DD-RSH-CAM predicts that the H interstitial (H_i) in ordered W0.5Mo0.5Se2 (P-6m2, no. 187) has an ε(+/0) − E_v of 1.35 eV and an E_c − ε(+/0) of 0.06 eV.

r2SCAN with HSE06 band edges predicts that a missing O atom (V_O) in In4Sn3O12 (P1, no. 1) (site 1a at 0.57 0.1 0.46, in the growth that favours it most) (remark: further charges may be stable) has a defect formation energy ΔH_D,q (q = +2, E_F = E_V) of -4.74 eV, a defect formation energy ΔH_D,q (q = +1, E_F = E_V) of -2.03 eV and a defect formation energy ΔH_D,q (q = 0, E_F = E_V) of 0.71 eV.

r²SCAN predicts that N replacing O next to N replacing O (N_O–N_O) in monoclinic hafnium oxide (P21/c, no. 14) has a binding energy (positive = bound) for N_O²⁺ + N_O²⁺ -> (N_O-N_O)⁴⁺ of 3.43 eV, a binding energy (positive = bound) for N_O⁺ + N_O²⁺ -> (N_O-N_O)³⁺ of 3.88 eV, a binding energy (positive = bound) for N_O⁰ + N_O²⁺ -> (N_O-N_O)²⁺ of 3.33 eV, a binding energy (positive = bound) for N_O⁻ + N_O²⁺ -> (N_O-N_O)⁺ of 2.43 eV and a binding energy (positive = bound) for N_O⁻ + N_O⁻ -> (N_O-N_O)²⁻ of -0.23 eV.

r2SCAN with HSE06 band edges predicts that a F antisite on the Te site (F_Te) in SrCuTeF (P4/nmm, no. 129) (in the growth that favours it most) has a defect formation energy ΔH_D,q (q = +1, E_F = E_V) of 1.63 eV, a defect formation energy ΔH_D,q (q = 0, E_F = E_V) of 2.85 eV, a defect formation energy ΔH_D,q (q = -1, E_F = E_V) of 3.23 eV, a defect formation energy ΔH_D,q (q = -2, E_F = E_V) of 5.55 eV and a defect formation energy ΔH_D,q (q = -3, E_F = E_V) of 8.02 eV.

r2SCAN with HSE06 band edges predicts that Ce replacing Li (Ce_Li) in Li4UO5 (I4/m, no. 87) (remark: further charges may be stable) has a ZPL position for electron capture by a center of charge +3 of 2.04 eV, a reorganisation energy λ for electron capture by a centre of charge +3 of 0.56 eV, a mean phonon energy of the q → q − 1 electron-capture transition with q = +3 of 61 meV, a lower bound on the electron–phonon coupling strength (Huang–Rhys S) for electron capture at defect charge +3 of 9.1, a classical electron capture barrier for charge state +3 of 0.99 eV and a free-to-bound emission peak (radiative electron capture, initial q = +3) of 1.48 eV.

r²SCAN predicts that the (100) face of strontium dialuminate (SrAl4O7) (C2/c, no. 15) (outermost layer a half layer of SrO, subsurface AlO2, from the bulk band edges) has an electron affinity χ of 0.9 eV.

r²SCAN gives the (100) face of Pd5ZnP (P4/mmm, no. 123) (outermost layer a half layer of Pd2Zn, subsurface Pd3P) a γ_surf of 1.6 J m⁻².

r2SCAN+rVV10 gives the (110) face of Sr2As (I4/mmm, no. 139) (outermost layer a half layer of Sr, subsurface SrAs) a half the trace of the surface stress tensor (tensile positive) of 0.7 N/m.

r2SCAN with HSE06 band edges predicts that Mg replacing Ga (Mg_Ga) in CuPt-ordered In0.5Ga0.5P (in the growth that favours it most) has a defect formation energy ΔH_D,q (q = 0, E_F = E_V) of 0.92 eV and a defect formation energy ΔH_D,q (q = -1, E_F = E_V) of 0.96 eV.

r²SCAN gives the (100) face of ZrPtSi (Pnma, no. 62) (outermost layer Zr, subsurface Pt) a γ_surf of 2.5 J m⁻².

r2SCAN with HSE06 band edges gives the H interstitial (H_i) in yavapaiite-type BaSn(PO4)2 an ε(+/-) − E_v of 4.54 eV and an E_c − ε(+/-) of 1.40 eV.

r²SCAN predicts that the (111) surface of C15 CaAl2 (Fd-3m) (ending in Ca over Al) has a work function φ of 2.9 eV.